Calculated properties

| Compound | Case | Theory | Result |
|---|---|---|---|
| GaN, layered hexagonal, buckling suppressed by constraint, cation-site dopants Mg (16.7%) and Si (16.7%) | ε_xx = ε_yy = 0% referred to the wurtzite phase's (0001) plane, one SQS realization, Ga32Mg8Si8N48 | r²SCAN+rVV10 | mean atomic charge of Ga from Bader analysis 1.69 e; mean atomic charge of Mg from Bader analysis 1.70 e; mean atomic charge of Si from Bader analysis 3.14 e; mean atomic charge of N from Bader analysis -1.94 e |
| GaN in the NaCl (B1) structure containing 4.17% beryllium and 4.17% tin on the metal sites | zero external stress, random alloy modelled by one Ga44Be2Sn2N48 SQS | r²SCAN+rVV10 | mean atomic charge of Ga from Bader analysis 1.76 e; mean atomic charge of Sn from Bader analysis 2.26 e; mean atomic charge of Be from Bader analysis 1.73 e; mean atomic charge of N from Bader analysis -1.78 e |
| GaN in the NaCl (B1) structure containing 4.17% lithium and 4.17% phosphorus on the metal sites | zero external stress, random alloy modelled by one Ga44Li2P2N48 SQS | r²SCAN+rVV10 | mean atomic charge of Ga from Bader analysis 1.75 e; mean atomic charge of P from Bader analysis 3.22 e; mean atomic charge of Li from Bader analysis 0.89 e; mean atomic charge of N from Bader analysis -1.77 e |
| orthorhombic antipolar Hf0.5Zr0.5O2 (space group No. 61, Pbca) containing gallium on 12.5% of its cation sites and charge-balancing oxygen vacancies on 3.12% of its O sites | in-plane lattice fixed to the polar phase's (001) plane at 0% biaxial strain, most stable orientation of this phase, one Hf14Zr14Ga4O62 special quasirandom structure | r²SCAN+rVV10 | mean atomic charge of Ga from Bader analysis 2.01 e; mean atomic charge of Hf from Bader analysis 2.72 e; mean atomic charge of Zr from Bader analysis 2.69 e; mean atomic charge of O from Bader analysis -1.35 e |
| layered hexagonal (held flat) GaN with Li on 4.17% of the cation sites and Ta on 4.17% of the cation sites | stress-free, one quasi-random Ga44Li2Ta2N48 cell | r²SCAN+rVV10 | mean atomic charge of Ga from Bader analysis 1.70 e; mean atomic charge of Li from Bader analysis 0.88 e; mean atomic charge of Ta from Bader analysis 2.57 e; mean atomic charge of N from Bader analysis -1.70 e |
| GaN, layered hexagonal, buckling suppressed by constraint, cation-site dopants Sr (12.5%) and Zr (12.5%) | zero external stress, random alloy modelled by one Ga36Sr6Zr6N48 SQS | r²SCAN+rVV10 | mean atomic charge of Ga from Bader analysis 1.64 e; mean atomic charge of Zr from Bader analysis 2.33 e; mean atomic charge of Sr from Bader analysis 1.42 e; mean atomic charge of N from Bader analysis -1.70 e |
| GaN, layered hexagonal, buckling suppressed by constraint, cation-site dopants Li (8.33%) and Ti (16.7%) | zero external stress, random alloy modelled by one Ga36Ti8Li4N48 SQS | r²SCAN+rVV10 | mean atomic charge of Ga from Bader analysis 1.70 e; mean atomic charge of Ti from Bader analysis 2.06 e; mean atomic charge of Li from Bader analysis 0.88 e; mean atomic charge of N from Bader analysis -1.69 e |
| GaN, layered hexagonal, buckling suppressed by constraint, cation-site dopants Mg (8.33%) and Si (8.33%) | ε_xx = ε_yy = +2% referred to the wurtzite phase's (0001) plane, one SQS realization, Ga40Mg4Si4N48 | r²SCAN+rVV10 | mean atomic charge of Ga from Bader analysis 1.70 e; mean atomic charge of Mg from Bader analysis 1.70 e; mean atomic charge of Si from Bader analysis 3.13 e; mean atomic charge of N from Bader analysis -1.82 e |
| strontium and tin co-doped zinc blende GaN, 16.7 at.% Sr and 16.7 at.% Sn on the cation sublattice | zero external stress, random alloy modelled by one Ga32Sr8Sn8N48 SQS | r²SCAN+rVV10 | mean atomic charge of Ga from Bader analysis 1.61 e; mean atomic charge of Sn from Bader analysis 1.96 e; mean atomic charge of Sr from Bader analysis 1.45 e; mean atomic charge of N from Bader analysis -1.64 e |
| GaN in the NaCl (B1) structure containing 16.7% magnesium and 8.33% tantalum on the metal sites | zero external stress, random alloy modelled by one Ga36Mg8Ta4N48 SQS | r²SCAN+rVV10 | mean atomic charge of Ga from Bader analysis 1.74 e; mean atomic charge of Ta from Bader analysis 2.65 e; mean atomic charge of Mg from Bader analysis 1.72 e; mean atomic charge of N from Bader analysis -1.81 e |
| GaN, layered hexagonal, buckling suppressed by constraint, cation-site dopants Ca (16.7%) and Nb (8.33%) | zero external stress, random alloy modelled by one Ga36Ca8Nb4N48 SQS | r²SCAN+rVV10 | mean atomic charge of Ga from Bader analysis 1.66 e; mean atomic charge of Ca from Bader analysis 1.43 e; mean atomic charge of Nb from Bader analysis 2.37 e; mean atomic charge of N from Bader analysis -1.68 e |